Calculated properties

formula; symmetry; system; experiment; method; result
CsKNaSb; F-43m, no. 216; element: Na; -; PBEsol, harmonic; PBEsol rms displacement of Na along one axis at 298 K 0.228 Å
cesium pentazolate; I4cm, no. 108; -; -; HSE; ΔH_f 0.0 eV/atom
TiFe6Co3; Pmmm, no. 47; -; -; GGA-PBE; "maximum atomic magnetic moment μ_max 2.68 Bohr magnetons; volume magnetization μ_0M 1.84 T; spin polarization ratio at the Fermi energy (absolute value) 2 %; energy gain of the FM state over the most stable alternative spin configuration 18 meV per magnetic atom"
Pd3AgZn2Te2; Pmma; -; -; r2SCAN+rVV10; K_0 112 GPa
BaO·2H2O; P4mm, no. 99; -; Ba(OH)2(H2O) (phase not stated): formation enthalpy -298.4 kcal/mol (298 K); r2SCAN+rVV10; ΔH_f -1.6 eV/atom
Cs2SrTa2O7; I4/mmm; -; -; r²SCAN; "shear modulus 48 GPa; Young's modulus of elasticity 117 GPa"
NaCaAs; Pnma, no. 62; -; -; HSE; calculated band gap 1.8 eV
Mg3S2F2; R-3m; -; -; GGA-PBE; cell volume per atom 18 Å³ per atom
gadolinium sesquichloride; C2/m, no. 12; -; -; r2SCAN+rVV10; "shear modulus 19.3 GPa; Young's modulus of elasticity 49 GPa"
BiCu2O4; I41/a; -; -; GGA-PBE; "maximum atomic magnetic moment μ_max 0.13 Bohr magnetons; volume magnetization μ_0M 0.07 T; spin polarization ratio at the Fermi energy (absolute value) 51 %; energy gain of the FM state over the most stable alternative spin configuration 0.0 meV per magnetic atom"
Li2Mn2(PO4)3; P2_1/c, no. 14; -; -; r2SCAN+U; ΔH_f -2.4 eV/atom
colquiriite-type LiSAF; -; -; -; r²SCAN; cell volume per atom 13 Å³ per atom